{"formula": "BaGdCuTe2Se", "sg": "Cmcm", "xc": "r2SCAN+rVV10", "E_f [eV per atom]": -1.59}
{"formula": "orthorhombic MnFe₅", "sg": "Cmmm", "xc": "r2SCAN meta-GGA", "d ln M/d ln V": 0.57, "bulk modulus −V(∂P/∂V) [GPa]": 147}
{"formula": "monoclinic AgSnAsTe₃", "sg": "P2₁/m", "xc": "r2SCAN+rVV10", "number of 5p electrons per tellurium atom in filled states": 4.3, "barycentre of the filled part of the Te 5p band referenced to the valence band edge Ev [eV]": -2.67}
{"formula": "monoclinic Sr₃PdIn", "sg": "C2/m", "xc": "r2SCAN meta-GGA", "total magnetic moment per atom [μB/atom]": 0.00}
{"formula": "orthorhombic Cs₂KAlP₂", "sg": "Ibam", "xc": "r2SCAN+rVV10", "effective electron mass in the a direction [m_e]": 0.30, "electron effective mass me* along the c direction [m_e]": 0.43, "electron effective mass along the b axis [m_e]": 0.44}
{"formula": "LaInGe2", "sg": "P4/mmm", "xc": "r2SCAN meta-GGA", "ρλ product along the least favorable axis [×10⁻¹⁶ Ω m²]": 11.6}
{"formula": "Zr3NiPd3As4", "sg": "Pm", "xc": "r2SCAN meta-GGA", "stiffness matrix element C11 [GPa]": 186, "stiffness matrix element C12 [GPa]": 102, "stiffness matrix element C13 [GPa]": 91.1, "stiffness matrix element C22 [GPa]": 201, "stiffness matrix element C23 [GPa]": 106, "stiffness matrix element C33 [GPa]": 244}
{"formula": "orthorhombic YMgAlS₄", "sg": "Imma", "xc": "r2SCAN meta-GGA", "nearest-neighbour Al–S distance [Å]": 2.29, "nearest-neighbour Mg–S distance [Å]": 2.63, "nearest-neighbour Y–S distance [Å]": 2.70}
{"formula": "orthorhombic Ca₄Au₃Ge", "sg": "Pmm2", "xc": "r2SCAN meta-GGA", "bare intraband plasma frequency ħω_p [eV]": 3.54, "minimum unscreened plasma energy over polarizations [eV]": 2.42, "lowest plasmon excitation energy [eV]": 11.53, "localized surface plasmon resonance quality factor −ε1/ε2 at 633 nm": 0.28, "solar-weighted absorptance of an optically thick sample [%]": 43, "daylight transmission at 10 nm thickness [%]": 42}
{"formula": "monoclinic C₄H₁₀N₈O₈", "sg": "P2₁/c", "xc": "r2SCAN+rVV10 shifted to the HSE06 gap", "long-wavelength refractive index": 1.73, "clamped-ion dielectric permittivity ε(∞)": 2.98, "refractive index at 589 nm": 1.76, "optical anisotropy Δn in the long-wavelength limit": 0.228, "double refraction for 589 nm light": 0.245, "constringence": 28}
{"formula": "tetragonal Ba₃In₂F₁₂", "sg": "P4/mbm", "xc": "r2SCAN meta-GGA", "compression modulus [GPa]": 66}
{"formula": "monoclinic Ag₃ZrBr₂Cl₆", "sg": "C2/m", "xc": "r2SCAN+rVV10", "theoretical E_gap [eV]": 0.00}